DFT results

r2SCAN+rVV10//rev-vdW-DF2 predicts that the Al(C2H5)3 adsorbate on the Al termination of θ-CuAl2(001) with an existing iodine adlayer of 6.2 atoms nm⁻² (slab area 1.46 × 10⁻¹⁴ cm² per cell) (remark: a rough estimate, and no saddle) has an energy to press the molecule through the layer, relative to the gas of 0.71 eV.
BEEF-vdW on rev-vdW-DF2 geometries gives an ordered monolayer of the sulfonic acid C18H38O3S (R-SO3H → RSO3* + H*, R = octadecyl, H* on a surface anion) on bare tetragonal SrTiO3(001), TiO2-ended (grafting density 2.2 molecules/nm², 2 per simulation cell) (remark: this kind of calculation missed its lab check; such changes were mostly too negative) a change in work function on coating (the step in the vacuum level, with no band bending) of -0.06 eV.
HSE06 hybrid DFT gives the Ti_Hf–Zr_Hf pair in monoclinic HfO2 (charge -1, spin 1/2, about C1 symmetry, nucleus: Hf with 7 O at 2.04 to 2.29 Å, 3.22 Å from the atom with the most spin) (remark: hardly checked against measurements for such a metal; the isotropic part lacks core polarization) a principal ¹⁷⁷Hf hyperfine value (smallest in size) of 3.44 MHz, a principal ¹⁷⁷Hf hyperfine value (middle in size) of 3.71 MHz and a principal ¹⁷⁷Hf hyperfine value (largest in size) of 4.12 MHz.
DD-r2SCAN predicts that As on Si's site next to C on O's site in α-quartz SiO2 (P3221) (net spin 0 μB at charge -1 and 1 μB at charge -2, in a metastable form at charge -1) (remark: it has rearranged away from the named sites; one charge is never the lowest (negative U); the pair isn't bound at some charges) has a transition level above valence band (-1/-2) of 8.97 eV and a transition level below conduction band (-1/-2) of 1.61 eV.
PBEsol on r2SCAN+rVV10 geometries predicts that a shorted capacitor of polar (Pca21) ZrO2 (001) between W(110) electrodes (8 cation planes thick, bcc W strained to fit the film, abrupt single-domain model, polarization counted from cubic fluorite, with 1/2 N added for each outermost cation at its top interface) (remark: not checked against measurements) has a difference between the polarities in the two interfaces' mean electron barrier (polarized up minus down) of -0.16 eV and an energy difference between the polarities (polarized up minus down) of 0.03 J/m².
LAK on r2SCAN geometries predicts that a Ga atom (bonded to 4 O; 2.60 Å from the defect) at interstitial H (charge -1; as H on metal; nearest metals Ga at 1.5 Å, Ga at 2.6 Å, Ga at 3.4 Å, Ga at 3.4 Å and Ga at 3.5 Å) in amorphous Ga2O3 (remark: such values missed their lab check; a learned potential made the glass; usually not the lowest form at this charge) has a quadrupole coupling C_Q of ⁷¹Ga of -19.9 MHz.
LAK on r2SCAN geometries predicts that F-43m SiGe containing 7.3×10²⁰ cm⁻³ of Mn_Ge defects (3.12% of Ge sites) (non-SOC calculation, ordered alloy host at its undoped r2SCAN lattice constants, periodic neutral impurity array) (remark: not checked against measurements) has a calculated band gap of the undoped host of 1.112 eV.
PBEsol ΔSCF on r2SCAN+rVV10 geometries gives an O atom (in C3H7AlO; bonded to C and Al) of the adsorbed product of the step O-H* + O-AlMe(OiPr)* → (O)2Al(OiPr)* + CH4 (earlier: AlMe2(OiPr) monomer binds at O-H and loses Me as CH4) on a-Ta2O5 with OH coverage of 4.7 nm⁻² (areal coverage of 0.79 per square nanometer) (remark: its lab check passed, but had no case like this; one small patch, and a learned potential made the glass; the surface is metastable, as it has a lower form; the product may have lower forms) a core-level O 1s binding energy (from the vacuum level of the adsorbate-free surface, calibrated to one measured line) of 536.16 eV and a core-level O 1s binding-energy shift (relative to the substrate's own line) of 0.82 eV.
r2SCAN on r2SCAN+rVV10 geometries gives a surface O atom (bonded to H and Ti, and to Mo of the adsorbate; donating an H bond to O; 0.1 Å above the adsorbate-free surface's top heavy atom) beside intact adsorbed MoOCl4 on hydroxylated anatase TiO2(001), with 4.7 terminal OH per nm² (coverage 0.78 per nm²) (remark: the real surface's full reconstruction is left out) a Bader charge of O (ground state) of -1.27 e and a Bader charge of O (with the core hole, counting its charge) of -0.83 e.
optB88-vdW//rev-vdW-DF2 gives the reaction Si3H8* + I* → SiH3SiH2SiH2* + HI* on Si-terminated hexagonal MoSi2(10-11) (remark: the same calculation in rev-vdW-DF2 missed its lab check; the surface itself rearranges; the barrier may be too low, as DFT didn't follow the whole path) an activation barrier from the separately adsorbed reactants of 1.33 eV.
DD-RSH-CAM gives the point defect Sn_Sb in stibnite Sb2S3 (Pnma, #62) (Wyckoff 4c, CN = 5 (S), d_avg = 2.70 Å) a distance from the Sn atom to its nearest neighbour, S (charge +1) of 2.40 Å, a displacement of the Sn atom from the lattice site (charge +1) of 0.55 Å, a distance from the Sn atom to its nearest neighbour, S (charge -1) of 2.62 Å and a displacement of the Sn atom from the lattice site (charge -1) of 0.22 Å.
optB88-vdW on rev-vdW-DF2 geometries predicts that an ordered monolayer of the amine C10H6F17N (R-NH2 → RNH2*, R = 1H,1H,2H,2H-perfluorodecyl) on bare Pd(111) substrate (grafting density 2.54 molecules/nm², 1 per simulation cell) (remark: not checked against measurements; r2SCAN+rVV10's magnetism here may be an artefact) has a reaction energy per molecule (from the uncoated surface and the gas, negative if favourable) of -2.23 eV.